{"formula": "Hf3SiNb2N6", "sg": "P-3m1", "xc": "r2SCAN", "E_f [eV atom⁻¹]": -1.28}
{"formula": "W2Se3Te", "sg": "P-6m2", "case": "P3m1 chemical order, 15% hetero-pairs", "xc": "GLLB-SC", "directionally averaged hole effective mass (harmonic mean) [m_0]": 0.574}
{"formula": "TiMo", "sg": "Pm-3m", "xc": "MS2", "D(E) averaged from about 0.2 eV below to about 0.2 eV above E_F [states/eV per atom]": 1.772, "mean Fermi speed [10⁵ m/s]": 4.090}
{"formula": "Pb3HfSn2O9", "sg": "P4/mmm", "xc": "PBE", "calculated E_g [eV]": 2.12}
{"formula": "TiAl", "sg": "P4/nmm", "case": "-1.5% uniaxial strain along [100], other dimensions held", "xc": "PBEsol", "D(E) averaged from about 0.2 eV below to about 0.2 eV above E_F [states/eV per atom]": 0.904, "strain-induced change in total energy [meV/atom]": 2.893, "σ_uniaxial (tensile > 0) [GPa]": -3.302}
{"formula": "Cs2LiLaI6", "sg": "Fm-3m", "xc": "RPBE", "bulk modulus B_0 [GPa]": 11}
{"formula": "Ru3WO8", "sg": "R-3", "case": "+2.4% biaxial strain in the (0001) plane", "xc": "PBEsol", "D(E) averaged from about 0.4 eV below to about 0.4 eV above E_F [states/eV per atom]": 0.657, "average in-plane normal stress (+ tensile, − compressive) [GPa]": 10.10}
{"formula": "NbW2Mo", "sg": "Cmm2", "xc": "MS2", "D(E) averaged from about 0.2 eV below to about 0.2 eV above E_F [states/eV per atom]": 0.408, "mean Fermi speed [10⁵ m/s]": 7.356}
{"formula": "hexagonal LiO", "sg": "P63/mmc", "case": "+0.75% biaxial strain in the (0001) plane", "xc": "r2SCAN", "average electron effective mass [m_0]": 0.90}
{"formula": "YCl3", "case": "two-dimensional crystal, +1.5% in-plane biaxial strain", "xc": "PBE", "remark": "doubtful", "directionally averaged hole effective mass (harmonic mean) [m_0]": 1.877}
{"formula": "InAl2P3", "sg": "Cmc21", "xc": "HSE06@PBE", "calculated direct gap E_g,dir [eV]": 2.650}
{"formula": "Sn3GeSi2N8", "sg": "Pm", "case": "under uniaxial strain of +1% in the [001] direction", "xc": "PBEsol+D3", "remark": "doubtful", "directionally averaged hole effective mass (harmonic mean) [m_0]": 2.096}
{"formula": "vacancy-ordered double perovskite Cs2MoCl6", "xc": "MACE-MPA-0 (machine-learned potential)", "polycrystalline shear modulus in the Voigt-Reuss-Hill approximation [GPa]": 3.41, "Hill Young's modulus E_H [GPa]": 8.52, "elastic stiffness coefficient c11 [GPa]": 11.00, "elastic stiffness coefficient c12 [GPa]": 2.99, "elastic stiffness coefficient c44 [GPa]": 3.06, "Poisson's ratio (Voigt–Reuss–Hill average)": 0.249}
{"formula": "Zn2SSe", "sg": "P3m1", "xc": "TPSS", "E_f [eV atom⁻¹]": -0.71}
{"formula": "BaSrTi2O6", "sg": "Pm", "case": "under uniaxial strain of -3% in the [100] direction", "xc": "revTPSS", "directionally averaged hole effective mass (harmonic mean) [m_0]": 1.248}
{"formula": "Pb4Se3Te", "sg": "C2/m", "case": "biaxially strained by -0.75% in the (100) plane", "xc": "mBJ", "calculated direct gap E_g,dir [eV]": 0.904}